Simulation summary

Calculations on N substituting for O near the a-HfO$_{2}$/a-In$_{3}$GaZn$_{2}$O$_{8}$ interface (a-In$_{3}$GaZn$_{2}$O$_{8}$ side of interface 1, d = 6.4 Å) with TASK (remark: one site in one model; a metastable level in HSE06; the glass itself may hold the carrier; the same calculation in HSE06 missed its lab check) yield a 0/-1 CTL referenced to the VBM of amorphous In$_{3}$GaZn$_{2}$O$_{8}$ of 0.81 eV. With LAK on r2SCAN geometries, we obtain for P-substituted SiGe (F-43m, 0.926% P occupancy on the Ge site, 2.2×10²⁰ cm⁻³) (ordered alloy, periodically repeated neutral dopants, lattice constants fixed at the undoped r2SCAN values, no SOC) (remark: not checked against measurements) a Fermi energy measured from the bottom of the conduction band of 0.098 eV. Calculations on Si$_{0.5}$Ge$_{0.5}$(100)-(2×1) with H-capped dimers (one H per dimer atom) and adsorbed GeCl$_{4}$ (coverage 0.82 per nm², reacted: split into GeCl3 (on Ge) and Cl (on Si), 1 Ge-Cl bond opened) with ωB97M-V//r2SCAN+rVV10 (remark: not checked against measurements; one random arrangement of the alloy; other products may be lower) yield an energy of reactive adsorption from the gas phase, negative for exothermic adsorption of -1.09 eV. With HSEsol, we obtain for $\mathrm{F_{O}}$ in monoclinic HfO$_{2}$ [No. 14] (lowest-energy configuration for each charge state) (remark: not checked against measurements) a relaxation volume in charge state +1 with the Fermi level at the valence band maximum of -0.9 Å³, a relaxation volume for q = +1, E$_{F}$ at the CBM of 0.9 Å³, a linear strain dependence of the formation energy under in-plane biaxial tension on (001), defect charge +1, Fermi level pinned at the valence band edge of 8 meV/% and a ∂E$_{form}$/∂ε for [100] uniaxial loading with free lateral relaxation, tensile strain positive, charge +1, Fermi energy at the VBM of 36 meV/%. With ωB97M-V/SMD//B3LYP-D4, we obtain for the second transition state in the aqueous cleavage of the Si-N bond of SiF3-NHSiH3 (a cluster model of silicon nitride) by F⁻ (1 further explicit water, etchant at 1 mol/L, associative path; at this point: Si-O forms and H transfer) a Wiberg index of the scissile Si–N bond to the leaving group of 0.49, an IAO net charge q(Si) of the central atom of 1.97 e, an IAO partial charge of the leaving nitrogen atom of -1.11 e and a Si-O Wiberg bond order (forming bond) of 0.37. With PBEsol with spin–orbit coupling + Landauer transport, we obtain for the fcc Ir(111)/Ir(111) interface with 3.5 × 10¹⁴ B atoms/cm² between the two sides (stacking from bottom to top, close-packed rows parallel, leads aligned) (remark: the same calculation in r2SCAN missed its lab check on sharp joins of pure metals; an idealized interface) a RA of 0.161 fΩ m², a mean electron reflection probability of 22.6 % and an areal Landauer conductance of 1.402 ×10¹⁵ S/m². Calculations on an O atom (bonded to 3 Zn at 1.88 to 1.99 Å) in a-In–Ga–Zn–O with cation ratio In:Ga:Zn = 1:1:4 (sample 4, generated by quenching, no defect introduced) with LAK on r2SCAN geometries (remark: such values missed their lab check; a learned potential made the glass) yield a C_Q (e²qQ/h) of ¹⁷O of 3.90 MHz. Calculations on gaseous SOBr2 (name: thionyl bromide) with ωB97M-V without VV10//ωB97X-D3(BJ) yield a dipole moment μ of 1.47 D. Calculations on Ag on Mo's site at the 1/2⟨111⟩ edge dislocation in Mo [Im-3m] (Burgers vector 1/2⟨111⟩, line along ⟨112⟩, glide plane (110), one defect per 7.7 Å of line) with RPBE on PBEsol geometries (remark: the same calculation in r2SCAN missed its lab check in other metals) yield a dislocation binding energy E$_{b}$ (E$_{b}$ > 0 means attraction) of 1.01 eV. With rev-vdW-DF2, we obtain for SiH$_{3}$-covered Rh(211) (periodic surface cell of 1.07 square nanometres) an average formation energy per adsorbate with respect to SiH$_{4}$ and H$_{2}$ gases, 2.8 adsorbates/nm² of -2.84 eV. With DFT (r2SCAN), we obtain for a Ga atom (bonded to 5 O; 2.31 Å from the defect) at an O vacancy holding two H (charge 0; as two H on metals; the missing O was bonded to 3 In and 1 Zn; nearest metals Zn at 1.9 Å, In at 2.2 Å, In at 2.2 Å, In at 2.3 Å and Ga at 3.1 Å) in amorphous InGaZnO4 (cooled at 3 K/ps) (remark: such values missed their lab check; a learned potential made the glass) a quadrupole interaction constant C_Q of the ⁷¹Ga nucleus of 18.4 MHz and an electric field gradient asymmetry parameter of 0.25. Calculations on the gas-phase reaction TiF3(OH) → TiF2(OH) + F with PBE0-D3(BJ) yield a DH_298 (bond dissociation enthalpy) of 545.0 kJ/mol and a reaction entropy ΔS$_{r}$ (298 K, 1 bar) of 142 J/(mol K). Calculations on substrate-free 1L-GaS with one adsorbed Bi atom with hybrid DFT (HSE06) (remark: such sites, shapes and spins missed their lab check) yield a N_↑ − N_↓ (q = -1) of 2 μ_B, a nearest-neighbour Bi–Ga distance in charge state -1 of 2.70 Å, a z(Bi) − z(outer atomic plane), charge state q = -1 of 3.44 Å and a net atomic charge of Bi from Bader analysis, charge state -1 of -0.02 e. Calculations on the reaction NH3(g) + C2H5* → NH2* + C2H6(g) (exchange with a surface group; the molecule's H atom bonds to the surface group's C atom, and the rest of the molecule stays on the surface) at a surface Ga atom on otherwise clean GaN(11-20) (a neighbouring N bears H, 1.14 nm² cell) with r2SCAN+rVV10 yield a change in activation energy on including ZPE, with the adsorbed state as the initial state of -0.14 eV, a ZPE correction to the transition state energy, referenced to the separated reactants of -0.02 eV, a zero-point vibrational energy (ZPVE) correction to the adsorption energy of the reactant before it reacts of 0.11 eV and a ZPE(separated products) − ZPE(separated reactants) of 0.05 eV. Calculations on an O atom (bonded to 1 In and 3 Zn; 3.09 Å from the defect) at an O vacancy holding two H (charge +2; as one H on metal and a hydroxyl; the missing O was bonded to 1 In and 3 Zn; nearest metals Zn at 2.0 Å, Zn at 2.0 Å, In at 2.1 Å, Zn at 2.4 Å and Zn at 3.6 Å) in a-In–Ga–Zn–O with cation ratio In:Ga:Zn = 1:1:2 with HSE06 on r2SCAN geometries (remark: such values missed their lab check; a learned potential made the glass) yield a C_Q (e²qQ/h) of ¹⁷O of 1.70 MHz. With HSE06-D3(BJ)//r2SCAN+rVV10, we obtain for the etch step (*Si)Si(OH)3 + H2O(g) → *SiH + Si(OH)4(g) (H2O breaking the last Si-Si back bond; once the site has reacted with 2 H2O) on Si(111) with a single hydrogen atom chemisorbed on each first-layer silicon atom (lateral cell size: 1.15 nm²) (remark: r2SCAN+rVV10 missed its lab check on barriers) an E$_{a}$ (from the adsorbed state) of 1.39 eV and a barrier height relative to the separated reactants of 0.92 eV. Calculations on Si on Se's site in As2Se3 [C2/m] (on the 4i site with 3 As neighbours at a mean 2.64 Å, with the pure elements as reservoirs) with r2SCAN+rVV10 with HSE06 band edges (remark: not checked against measurements) yield an energy of defect formation with the Fermi level at the gap centre of 1.31 eV and a stable charge state q at midgap E$_{F}$ of -2 e. Calculations on $\mathrm{Mo_{i}}$ in ZnO with hybrid DFT (HSE06) (remark: a lower state may be missing; the guest may have taken a host atom's site; less sure for a partly filled d or f shell; a charge may not be stable; an unsure finite-size correction; the host's gap may be too narrow; this method missed its lab check) yield a transition level (+6/+5) above E$_{v}$ of 0.27 eV and a transition level (+6/+5) below E$_{c}$ of 2.28 eV. With DFT (r2SCAN), we obtain for vacancy-mediated migration of Al in MoC [No. 187] (Mo-substitutional, in a pair with V_Mo, rich limits at Δμ$_{i}$ = 0 or zero vacancy formation energy, whichever is reached first, without other compounds) (remark: this method missed its lab check; diffusion in real samples may be far faster) an activation energy of diffusion with equilibrium vacancies, Mo-rich of 8.04 eV and an activation energy of diffusion with equilibrium vacancies, C-rich of 7.62 eV. With transition-state theory on r2SCAN+rVV10, we obtain for the reaction SiH3* → SiH2* + H* (decomposition of an adsorbed fragment; the group's H moves to a surface Ge atom that is bonded to its site, and its Si atom bonds to a surface Ge atom that is bonded to its site) at neighbouring atoms of two dimers in one row (Ge-SiH3 and Ge-H) on clean Ge(001)-(2×1) apart from the reaction site (2.56 nm² simulation cell) (remark: this method missed its lab check on barriers; a state with two lone dangling bonds may have a lower, spin-polarized form) a log10 of the rate constant in s⁻¹ at 300 °C of 7.2, a log10 of the rate constant in s⁻¹ at 400 °C of 7.9 and a log10 of the rate constant in s⁻¹ at 500 °C of 8.4. With rev-vdW-DF2//r2SCAN+rVV10, we obtain for the reaction N-H* + MoO2Br2 → N-MoO2Br* + HBr at a full inhibitor layer of acetylacetone (enol) (bound by Hacac + NH2* → C5H7O2* + NH3; 3.4 per nm²) on NH$_{2}$/NH-terminated amorphous Si$_{3}$N$_{4}$ (4.3 NH$_{2}$/nm², 4.3 NH/nm²) (1.16 nm² periodic slab model) (remark: not checked against measurements; a higher saddle may lie on the way; an unconfirmed saddle; its edge-sharing tetrahedra may be unusually reactive; one patch of a glass that a learned potential made; the slab has a lower form) a TS energy relative to separated reactants of 1.63 eV, an activation barrier relative to the adsorbed state of 2.45 eV and a ΔE‡ shift of the TS level by the inhibitor (inhibited − uninhibited, best site on each) of 2.37 eV. Calculations on $\mathrm{Rh_{In}}$ in InP with r2SCAN+rVV10 with HSE06 band edges yield a zero-phonon line energy E$_{ZPL}$ for capture of an electron by the defect with charge +1 of 0.75 eV. With r2SCAN+rVV10, we obtain for an unsupported 2-cation-layer slab model of the brookite TiO$_{2}$ (210) surface (indices defined for lattice constants 9.2, 5.4, 5.1 Å, nothing adsorbed) (remark: not checked against measurements; these methods wrongly put other TiO2 phases below rutile) an energy above the bulk P42/mnm rutile phase of 547.4 meV per cation and an excess energy of the underlying bulk polymorph over bulk rutile (P42/mnm) of -15.8 meV per cation. With ωB97M-V//ωB97X-D3(BJ), we obtain for gaseous Ru(CO)2(OH2) (name: aquadicarbonylruthenium) (remark: not checked against measurements) an AIE of 6.58 eV.